First-principles data

Formula & Symmetry & System & Method & Remark & Result \\
\hline
Hf$_{6}$InBi & Pm$\bar{3}$ & - & PET-MAD-S 1.6 (machine-learned potential) & - & heat of formation -0.1 eV atom⁻¹ \\
CrMoRu$_{6}$ & P$\bar{6}$m2 & +3% [11$\bar{2}$0] uniaxial strain & HSE06 & - & volume per atom 13 Å³ per atom \\
Ag$_{2}$MgSnSe$_{2}$Te$_{2}$ & C2 & - & optPBE-vdW & - & heat of formation -0.4 eV atom⁻¹ \\
stannite Cu$_{2}$CdSiTe$_{4}$ & I$\bar{4}$2m & under biaxial strain of +1.2% in the (110) plane & PBEsol & - & strain energy 2.330 meV/atom; ⟨σ$_{∥}$⟩ (tension positive) 1.166 GPa \\
ScSb$_{3}$Se$_{4}$Te$_{2}$ & Cm & -1% [010] uniaxial strain & LDA & - & hole effective mass m$_{h}$* harmonically averaged over directions 0.595 mₑ \\
Ti$_{8}$AgPdZn$_{2}$ & I4/mmm & +1% uniaxial deformation along [001], cell otherwise fixed & PET-MAD-S 1.6 (machine-learned potential) & doubtful: it relaxed to a cell whose proportions differ from the given one's by over 8% & strain energy 0.712 meV/atom; uniaxial stress (tension positive) 1.300 GPa \\
Rh$_{4}$Sb$_{4}$SeS$_{3}$ & R3 & - & HSE06 & - & lattice constant a 8.597 Å; c-axis length 10.44 Å; volumetric mass density 8.008 g cm⁻³; average distance from each atom to its closest neighbor 2.478 Å; minimum first-shell distance around Sb 2.494 Å; maximum distance from Sb to its first-shell neighbors 2.590 Å \\
HgPbF6 & R-3 & on the lattice of HgRhF6 & r²SCAN & - & average distance from each atom to its closest neighbor 2.089 Å; ⟨d$_{NN}$⟩ (Pb site, 6-fold coordination) 2.064 Å \\
Mg$_{3}$Lu$_{4}$Al & P4/mmm & - & MS-B86bl & - & volume per atom 25 Å³ per atom \\
Zr$_{6}$C$_{2}$N & P$\bar{3}$1m & - & HSE06 & - & heat of formation -0.9 eV atom⁻¹ \\
W$_{3}$Mo$_{2}$Ru$_{3}$ & Pm & 20 GPa & r²SCAN & - & volume per atom 14 Å³ per atom \\
SnC$_{6}$Si & Amm2 & -2% [010] uniaxial strain & rev-vdW-DF2 & doubtful: the cells may differ in a second way, such as a distortion that only some of them made, so their differences needn't come from the stated change & strain energy 0.285 meV/atom; uniaxial stress (tension positive) -0.355 GPa \\
NiAgCu$_{6}$ & Pmm2 & - & HSE06 & - & volume per atom 13 Å³ per atom \\
ZrTiS$_{4}$ & P2/m & under biaxial strain of +1.5% in the (100) plane & HSE06+D3 & - & volume per atom 22 Å³ per atom \\
Cu$_{2}$ZnSiS$_{2}$Se$_{2}$ & Fmm2 & 8 GPa & PBEsol & - & hole effective mass m$_{h}$* harmonically averaged over directions 0.379 mₑ \\
AgCu2I4 & P-42m & +2% biaxial strain in the (110) plane & r²SCAN & - & strain component in the direction normal to (110) -1.739 % \\
MnIrCoAl & P4$_{2}$/mmc & - & HSE06 & - & computed energy band gap 0.0 eV \\
TiSi2O6 & C2 & +3.6% uniaxial strain along [010] & GW (G₀W₀@PBE) & - & computed energy band gap 7.2 eV \\
RuIr$_{2}$AgCu$_{4}$ & R$\bar{3}$m & - & PBEsol & - & volume per atom 13 Å³ per atom \\
Nb$_{2}$Se$_{9}$ & C2/c & - & HSE06+D3 & - & computed energy band gap 1.6 eV \\
Au2ScInS4 & P2221 & - & PBEsol & doubtful: it relaxed to a cell whose proportions differ from the given one's by over 8% & electron effective mass m* 0.99 mₑ \\
In$_{4}$NP$_{2}$Sb & P3m1 & P3m1 ordered phase, 40% dissimilar pairs & r²SCAN & - & electronic density of states near the Fermi level (within about 0.4 eV) 0.102 states/eV per atom \\
Pd$_{9}$Pb$_{2}$Ge & P$\bar{3}$m1 & - & PBEsol & - & electronic density of states near the Fermi level (within about 0.4 eV) 0.437 states/eV per atom \\
Ag2ZnSiSSe3 & Cm & -1.2% biaxial strain in the (001) plane & r²SCAN & doubtful & hole effective mass m$_{h}$* harmonically averaged over directions 0.544 mₑ \\
In$_{4}$Ga$_{2}$Se$_{5}$S & P3m1 & 4 GPa & vdW-DF & - & electron effective mass m* 0.10 mₑ \\
MgSnSe$_{2}$ & P$\bar{6}$m2 & - & WC & - & computed energy band gap 0.0 eV \\
Ni$_{3}$GeTe$_{2}$ & P6$_{3}$/mmc & - & vdW-DF3-opt2 & - & volume per atom 18 Å³ per atom \\
InCrFCl2 & P4/mmm & spins parallel & PBEsol & - & lattice constant a 5.021 Å; c-axis length 3.962 Å; volumetric mass density 4.268 g cm⁻³; average distance from each atom to its closest neighbor 2.436 Å \\
phenanthrene (C$_{14}$H$_{10}$) & - & 3 GPa & HSE06+D3(BJ) & - & computed lowest direct bandgap 3.338 eV \\
Ag$_{2}$HgGeSe$_{4}$ & Pmn2$_{1}$ & under biaxial strain of +2% in the (001) plane & HSE06 & - & computed lowest direct bandgap 0.558 eV \\
VCdI$_{4}$ & C2/m & - & revTPSS & - & highest spin magnetic moment among all atomic sites 2.568 μ_B \\
Ba2PdIn7 & P-4m2 & - & PBEsol & doubtful & electronic density of states near the Fermi level (within about 0.2 eV) 0.385 states/eV per atom \\